Calculated properties

When the (0001) surface of Co₂Ni₃Cu [#164] (6.1 Å thick film) is calculated with SOGGA (remark: doubtful: it includes the strain energy of another functional's geometry), the surface energy is 2.21 J/m². We ran MACE-MPA-0 (machine-learned potential) on the Va_Ga× defect in ordered In₀.₅Ga₀.₅As [#26] (supercell size: 32 atoms, reference: pure elements) and found that its formation energy is 2.24 eV. We ran HSE06 on the Va_Zr× defect (site 2 of 2) in ordered Zr₀.₇₅Ti₀.₂₅N [#2] (32-atom host supercell) and found that its density of states within about 0.4 eV of the Fermi level is 0.239 states/eV per atom. When the W_Mo× defect (next to 2 Ta and 6 W) in TaW₅Mo₆ [#71] (24-atom host supercell) is calculated with HSE12, the density of states within about 0.4 eV of the Fermi level is 0.330 states/eV per atom. We ran r2SCAN on the (10-10) surface of MnCuGa [#194] (10.6 Å thick film) and found that its work function is 4.74 eV. When Li₂CaMgBr₆ [#146] is calculated with r2SCAN, the mean electron effective mass is 0.36 electron masses. When the Va_Ta× defect (next to 2 Ta and 6 W) in Ta₃W₃Mo [#160] (28-atom host supercell) is calculated with SCAN+rVV10, the density of states within about 0.4 eV of the Fermi level is 0.644 states/eV per atom. When the (010) surface of CuSnSbSe3 [P21/m] (4.0 Å film) is calculated with PBEsol, the mean distance to the nearest neighbour is 2.490 Å, the distance between the film's outermost nuclei is 2.398 Å and the shortest distance between two atoms is 2.327 Å. When the Va_Ag× defect (14-fold site) in SrAg₉Zn₃ [#2] (26-atom host supercell) is calculated with r2SCAN, the density of states within about 0.4 eV of the Fermi level is 0.318 states/eV per atom. When the Va_Ag× defect (site 3 of 3) in Ag₅Al [#65] (36-atom supercell, Ag-rich conditions) is calculated with r2SCAN, the formation energy is 0.81 eV. When ordered LaNiGe₀.₅Si₀.₅ [#187] is calculated with PBEsol, the lowest optical phonon at the zone centre (negative if imaginary) is 75.99 cm⁻¹. When the Bi_Hg defect in HgZn₂S₃ [#4] (1 out of 4) is calculated with r2SCAN, the theoretical widest gap near the Fermi level is 1.488 eV and the theoretical gap between filled and empty levels is 0.000 eV. When the F_O defect (site 3 of 4) in lanarkite-type Pb₂MoO₅ (1 out of 20) is calculated with LDA (remark: doubtful: differences from other cells or methods may come from unequal k-meshes, smearings or other settings), the largest spin moment on one atom is 0.775 μB. We ran PBEsol on Fe₅CoNi₄ [#123] and found that its formation energy is -0.03 eV per atom. We ran r2SCAN on the (110) surface of TiW4 [I4/m] (14.9 Å film) and found that its mean distance to the nearest neighbour is 2.656 Å, its distance between the film's outermost nuclei is 13.66 Å and its shortest distance between two atoms is 2.521 Å. We ran PBEsol on a nanosheet of HfSHBr [#160] (layer count 2) (remark: doubtful: the result may have an error that comes from the set-up or the analysis) and found that its mean electron effective mass is 2.82 electron masses.